Calculated properties

When a neutral Pd-on-Zn antisite defect (PdZn) in ZnPd<sub>3</sub>Ca<sub>2</sub> [R-3m] (24-atom supercell) is calculated with PBEsol, the DOS near E<sub>F</sub> (about ±0.4 eV) is 0.365 states/eV per atom.
We ran HSE06 on a neutral Ge-on-Zn antisite defect (GeZn) in ZnMgSrGe<sub>2</sub> [I-4m2] (25-atom supercell) and found that its DOS near E<sub>F</sub> (about ±0.4 eV) is 0.292 states/eV per atom.
When a neutral Ir-on-Np antisite defect (IrNp) in Ir<sub>2</sub>NpSi<sub>2</sub> [P4/nmm] (40-atom supercell) is calculated with PBEsol (remark: not the ground state), the DOS near E<sub>F</sub> (about ±0.4 eV) is 1.457 states/eV per atom, the spin polarization near E<sub>F</sub> is 66.43 %, the total spin magnetic moment of the cell is 24.18 Bohr magnetons and the maximum local spin moment is 3.410 Bohr magnetons.
We ran r2SCAN on Ba2TaO4 [I4/mmm] and found that its DOS near E<sub>F</sub> (about ±0.4 eV) is 0.329 states/eV per atom.
We ran BEEF-vdW on Sn<sub>5</sub>Pd<sub>2</sub>La<sub>4</sub> [C2/m] and found that its DOS near E<sub>F</sub> (about ±0.4 eV) is 0.562 states/eV per atom.
We ran r2SCAN on CuNi<sub>4</sub>Y<sub>2</sub>As<sub>3</sub> [P-4m2] and found that its DOS near E<sub>F</sub> (about ±0.4 eV) is 0.540 states/eV per atom.
We ran PBEsol on Cr substituting for Fe in Mn2FeCo [Pmm2] (1 in 8) and found that its DOS near E<sub>F</sub> (about ±0.4 eV) is 1.211 states/eV per atom.
When a neutral Sc-on-Pt antisite defect (ScPt) (site 2 of 4) in Pt<sub>7</sub>ScCa<sub>2</sub>P<sub>3</sub> [I-4m2] (26-atom supercell) is calculated with r2SCAN, the DOS near E<sub>F</sub> (about ±0.4 eV) is 0.328 states/eV per atom.
When a neutral P vacancy (VP) in Y<sub>8</sub>GeP<sub>3</sub>S<sub>4</sub> [R-3m] (32-atom supercell) is calculated with r2SCAN (remark: doubtful), the DOS near E<sub>F</sub> (about ±0.4 eV) is 0.312 states/eV per atom.
We ran vdW-DF2 on 6H-barium ruthenate [P6<sub>3</sub>/mmc] and found that its DOS near E<sub>F</sub> (about ±0.4 eV) is 0.676 states/eV per atom.
We ran BEEF-vdW on Cd substituting for Al (CdAl) in AlCuPt<sub>2</sub> [P4/mmm] (1 out of 8) and found that its DOS near E<sub>F</sub> (about ±0.4 eV) is 0.246 states/eV per atom.
When Au substituting for Cu (AuCu) in Cu<sub>2</sub>Co<sub>5</sub>Ru [P-6m2] (Au doping level: 25%) is calculated with HSE06 (remark: doubtful: the cells may be in different spin or electronic states, so their differences needn't come from the stated change), the DOS near E<sub>F</sub> (about ±0.4 eV) is 0.317 states/eV per atom, the spin polarization near E<sub>F</sub> is -19.27 %, the total spin magnetic moment of the cell is 22.75 Bohr magnetons and the maximum local spin moment is 2.237 Bohr magnetons.
We ran PBEsol on Ir<sub>3</sub>Ru [P-6m2] and found that its DOS near E<sub>F</sub> (about ±0.4 eV) is 1.006 states/eV per atom.
We ran rev-vdW-DF2 on Pt substituting for Pd (PtPd) in Pd<sub>2</sub>LuSi<sub>2</sub> [I4/mmm] (1 out of 10) and found that its DOS near E<sub>F</sub> (about ±0.4 eV) is 0.486 states/eV per atom.
When a neutral Y vacancy (VY) (site 2 of 2) in Ni<sub>7</sub>Y<sub>3</sub>Ge<sub>4</sub> [C2/m] (28-atom supercell) is calculated with HSE06, the DOS near E<sub>F</sub> (about ±0.4 eV) is 0.460 states/eV per atom.
When a neutral Ni vacancy (VNi) in Ni<sub>2</sub>MgO<sub>4</sub> [Cmcm] (42-atom supercell) is calculated with r²SCAN+rVV10, the DOS near E<sub>F</sub> (about ±0.4 eV) is 0.223 states/eV per atom, the total spin magnetic moment of the cell is 8 Bohr magnetons and the maximum local spin moment is 1.141 Bohr magnetons.
We ran HSE12 on a neutral Pd-on-Mg antisite defect (PdMg) in Au<sub>5</sub>Pd<sub>5</sub>Mg<sub>2</sub> [C2/m] (36-atom supercell) and found that its DOS near E<sub>F</sub> (about ±0.4 eV) is 0.232 states/eV per atom.
We ran WC on ordered Hf<sub>0.5</sub>Zr<sub>0.5</sub>Si<sub>2</sub> [P-1] and found that its DOS near E<sub>F</sub> (about ±0.4 eV) is 0.294 states/eV per atom.
When Na substituting for Ta (13-fold site) in Ta2Se [P4/nmm] (1 in 16) is calculated with HSE06, the DOS near E<sub>F</sub> (about ±0.4 eV) is 0.331 states/eV per atom.
We ran HSE06 on Nb<sub>3</sub>Se [Pm-3n] and found that its DOS near E<sub>F</sub> (about ±0.4 eV) is 0.399 states/eV per atom.
When Zn<sub>2</sub>Sr [P6<sub>3</sub>/mmc] is calculated with HSE12s, the DOS near E<sub>F</sub> (about ±0.4 eV) is 0.445 states/eV per atom.
We ran LDA on V2Ru3 [I4/mmm] and found that its DOS near E<sub>F</sub> (about ±0.4 eV) is 0.931 states/eV per atom.
When ScY<sub>2</sub>MgC [P4/mmm] is calculated with LDA, the DOS near E<sub>F</sub> (about ±0.4 eV) is 0.935 states/eV per atom.
We ran HSE06 on Ag substituting for Rh (AgRh) in PtRhGe<sub>2</sub> [Pmn2<sub>1</sub>] (1 out of 8) and found that its DOS near E<sub>F</sub> (about ±0.4 eV) is 0.190 states/eV per atom.